Calculated properties

P42/nmc-phase HfO2 whose cation sites are 12.5% Y and whose O sites are 3.12% vacant, the vacancies compensating the dopant, coherent with the (111) plane of the polar phase at 0% biaxial strain, in its own most stable orientation, one SQS supercell (Hf28Y4O62) by r2SCAN+rVV10 (remark: the tetragonal cell is distorted, and is tetragonal only on average) → average Bader charge of Y 2.26 e, average Bader charge of Hf 2.73 e, average Bader charge of O -1.38 e
reaction SiCH3* → CH3* + Si* on Ru/Si-terminated CsCl-type RuSi(110) by RPBE//rev-vdW-DF2 → activation energy from the adsorbed reactant 1.68 eV
reaction CO* → C* + O* on Ni/Si-terminated NiSi(111) precovered with 13.0 Si per nm², simulation cell of 1.16 nm² in the surface plane by harmonic transition-state theory on RPBE//rev-vdW-DF2 (remark: the surface itself rearranges) → base-10 logarithm of the per-site reverse rate constant in s⁻¹ at 300 °C and unit coverages -3.7, reactive sticking coefficient at 300 °C (log10) -14.0
low-density amorphous InGaZnO4 (5.24 g/cm³), O atom (bonded to 2 In and 2 Ga; 2.98 Å from the defect) at an O vacancy holding two H (charge 0; as two H on metals; the missing O was bonded to 2 Ga and 1 Zn; nearest metals Ga at 1.9 Å, Zn at 2.1 Å, Ga at 2.2 Å, In at 3.4 Å and Ga at 3.7 Å) by r2SCAN (remark: such values missed their lab check; a learned potential made the glass) → ¹⁷O quadrupolar coupling constant C_Q -3.34 MHz, EFG tensor asymmetry 0.59
amorphous indium gallium zinc oxide with an atomic ratio of In:Ga:Zn = 10:1:1, O atom (bonded to 3 In; 3.80 Å from the defect) at an O vacancy (charge 0; the missing O was bonded to 4 In; nearest metals In at 1.9 Å, In at 2.1 Å, In at 2.3 Å, In at 2.3 Å and In at 3.4 Å) by HSE06 on r2SCAN geometries (remark: such values missed their lab check; a learned potential made the glass) → ¹⁷O quadrupolar coupling constant C_Q 4.23 MHz
V_O near the a-Al2O3/bixbyite-In2O3(001) interface, z = 0.1 Å into amorphous Al2O3, with z = 0 at interface 1 by r2SCAN (remark: one site in one model; one charge is only metastable; a nearby site is lower; a lower state of another sort isn't counted; includes a wider rearrangement of the stack; a lower structure may be missing; the same calculation in HSE06 missed its lab check) → (+2/+1) charge-transition level measured from the valence-band top of bixbyite In2O3 2.08 eV, (+2/0) charge-transition level measured from the valence-band top of bixbyite In2O3 1.96 eV
gas-phase reaction HfF2Cl2 → HfFCl2 + F by ωB97M-V//PBE0-D3(BJ) (remark: not checked against measurements) → bond dissociation enthalpy at 298 K 660.5 kJ/mol, Gibbs free energy of reaction at 298 K and 1 bar 618 kJ/mol, Gibbs free energy of reaction at 500 K and 1 bar 590 kJ/mol, Gibbs free energy of reaction at 700 K and 1 bar 562 kJ/mol
Si-doped o-HfO2 (Pca2₁) at 12.5% of the cation sites, with the dopants layered in successive adjacent cation planes perpendicular to a, fully relaxed Hf28Si4O64 supercell by r2SCAN+rVV10 → cell volume normalized per cation site 32.31 Å3, ⟨δ_polar⟩ of the anions from fluorite sites 0.197 Å
a-InZnO (In:Zn = 2:1), O atom (bonded to 2 In and 2 Zn; to 1 In and 2 Zn without the defect; 3.30 Å from the defect) at an O vacancy holding two H (charge +2; as one H on metal and a hydroxyl; the missing O was bonded to 2 In and 2 Zn; nearest metals In at 2.0 Å, Zn at 2.1 Å, In at 2.7 Å, Zn at 3.3 Å and Zn at 3.4 Å) by LAK on r2SCAN geometries (remark: such values missed their lab check; a learned potential made the glass) → ¹⁷O quadrupolar coupling constant C_Q 3.00 MHz
reaction Ru(EtCp)(dmpd)* → Ru(cyclo[C(CHCH3)CHCHCHCH])(dmpd)* + H* on Ru(10-11), dmpd: 2,4-dimethylpentadienyl by RPBE//rev-vdW-DF2 (remark: the reactant is unbound in this method, so this means little) → activation energy from the adsorbed reactant 0.30 eV
gas-phase dissociative ionization e⁻ + MnMe(CO)2 → Mn(CO)2⁺ + CH3 + 2 e⁻ by CCSD(T)//ωB97X-D3(BJ) (remark: not checked against measurements) → reaction threshold energy from thermochemistry at 0 K 8.76 eV
rutile tin dioxide (space group P4_2/mnm, No. 136), aluminum–fluorine complex (Al_Sn–F_O), in the q = 0 charge state by r2SCAN (remark: such values missed their lab check) → initial-state chemical shift of the O 1s binding energy with respect to the defect-free host, averaged over 4 atoms located 2.1 Å from the center of the defect -0.44 eV, initial-state ΔBE(O 1s) vs. defect-free crystal (single atom at r = 3.0 Å from defect center) -0.41 eV, initial-state chemical shift of the O 1s binding energy with respect to the defect-free host, averaged over 4 atoms located 3.6 Å from the center of the defect 0.15 eV, initial-state ΔBE(O 1s) vs. defect-free crystal (single atom at r = 3.7 Å from defect center) 0.40 eV
gas-phase dissociative ionization e⁻ + GaH2Et → GaH2 + C2H5⁺ + 2 e⁻ by r2SCAN-D4//ωB97X-D3(BJ) (remark: not checked against measurements) → reaction threshold energy from thermochemistry at 0 K 11.03 eV
diamond (carbon), magnesium substitutional, charge -2, atom: C with 3 C at 1.48 Å and 1 Mg at 1.83 Å, 1.8 Å from the defect by HSE06 ΔSCF on r2SCAN geometries (remark: such values missed their lab check) → change in carbon 1s binding energy from its perfect-crystal value -4.86 eV
gaseous Rh(CO)(PMe3), name: carbonyl(trimethylphosphine)rhodium by ωB97X-D3(BJ) → stockholder (Hirshfeld) charge on Rh -0.10 e, Hirshfeld charge of the carbonyl ligand -0.11 e, Hirshfeld charge on the trimethylphosphine ligand 0.21 e, Hirshfeld spin density on Rh 1.02, Hirshfeld spin population of the CO ligand -0.03, Hirshfeld spin population on the PMe3 ligand 0.01
nitrided SiO2 on the 4H-SiC{0001} faces, Si atom (bonded to 2 O at 1.64 to 1.68 Å, 1 N at 1.76 Å and 1 C at 1.92 Å; 1.8 Å from the defect's centre; 2.2 Å into the amorphous SiO2 from the interface at the Si face (0001) of 4H-SiC) at an O vacancy (charge +2; 2.0 Å into the amorphous SiO2 from the interface at the Si face (0001) of 4H-SiC) in a stack by PBEsol ΔSCF on HSE06 geometries (remark: atoms' shifts narrowly missed their lab check; one small model of the interface; atoms move off their sites; the frozen core made Si's shifts 12% too large in test molecules; includes this model's interface dipole) → EB(Si 2p) − ⟨EB⟩(Si 2p inside defect-free 4H-SiC) 1.93 eV, initial-state (IS) core-level shift ΔEIS of Si 2p, with the mean binding energy inside defect-free 4H-SiC taken as zero 1.36 eV, total minus initial-state Si 2p core-level shift, both referenced to the mean line inside defect-free 4H-SiC 0.57 eV
substrate-free 1L 2H-MoTe2 with one Mo adatom by HSE06 (remark: the same atoms are lower as another defect; such values missed their lab check) → transition level ε(+/0) measured from the VBM 0.84 eV, donor ionization energy (+/0) 0.73 eV, vacuum-referenced (+1/0) charge transition level -4.37 eV
gas-phase reaction MoO(OtBu)4 → MoO(OtBu)3 + OtBu by PBE0-D3(BJ) → d(Mo-O) to the leaving ligand in the reactant 1.888 Å, total WMBO to the leaving ligand 0.83, relaxed force constant of the cleaved bond, before cleavage 299 N/m, sum of Bader atomic charges over the leaving ligand in the reactant -0.51 e, vertical electronic dissociation energy (unrelaxed fragments) 375 kJ/mol
amorphous indium gallium zinc oxide with an atomic ratio of In:Ga:Zn = 4:2:3, In atom (bonded to 5 O; to 6 O without the defect; 3.09 Å from the defect) at an O vacancy holding two H (charge 0; as two H on metals; the missing O was bonded to 2 In and 2 Ga; nearest metals Ga at 1.7 Å, Ga at 2.2 Å, In at 2.4 Å, In at 2.4 Å and Zn at 3.6 Å) by HSE06 on r2SCAN geometries (remark: such values missed their lab check, which had only other elements; a learned potential made the glass) → C_Q(¹¹⁵In) -194 MHz
Si(111), with one H on each top Si atom, etch step (*Si)3Si• + FNO(g) → (*Si)3SiF + NO(g) (the dangling bond taking F from FNO), 1.15 nm² cell by r2SCAN+rVV10 (remark: its k-points omit Γ, so the gap may be too wide) → calculated pre-reaction bandgap of the thin slab with surface states 1.10 eV
MoOBr3 adspecies on the Si termination of Mo3Si(110) by RPBE//rev-vdW-DF2 (remark: the same calculation in rev-vdW-DF2 missed its lab check; some starts fell apart, so it may be short-lived) → E_ads (negative if bound) -1.49 eV, formation energy relative to Mo(s), HBr(g), H2O(g) and H2(g) -2.40 eV
fcc Cu(111) / fcc Ir(111) interface, bottom-to-top order, 13:12 surface-cell match, maximum strain 1.7%, 16° twist between close-packed rows of successive crystals by LAK + Landauer transport (remark: the same calculation in r2SCAN missed its lab check; an idealized interface) → resistance–area product (RA) 0.503 fΩ m², average electron reflection coefficient, incident from the bottom Cu 25.8 %, R̄ (incident from top Ir) 57.1 %, G/A (Landauer) 0.8241 ×10¹⁵ S/m²
hydrogenated amorphous silicon carbonitride (SiCN:H) with 21% H (modelled as Si46N32C26H28), reaction Si-N + HF → Si-F + H-N of one molecule with one Si-N bond, at one 1.79 Å bond picked as typical, with the attacked Si bonded to 3 N and 1 C, and the leaving N to 3 Si at angles of 116° and 120° to the bond by PBE0-D3(BJ) on r2SCAN+rVV10 geometries (remark: the glass is a bond-switching model; this glass's gap and easiest reactions may be those of defects) → calculated HOMO–LUMO gap at Γ of the initial molecule-free cell 4.64 eV, calculated Γ–Γ gap of the periodic cell at the reactant-complex geometry 4.62 eV
the reaction HCO* → CO* + H* on Rh(111) by harmonic transition-state theory on rev-vdW-DF2 (remark: this method missed its lab check on barriers) → log10(k1/s⁻¹), forward step, T = 200 °C 10.3, log10(k1/s⁻¹), forward step, T = 300 °C 10.8, log10(k1/s⁻¹), forward step, T = 400 °C 11.2, base-10 logarithm of the per-site reverse rate constant in s⁻¹ at 300 °C and unit coverages 0.1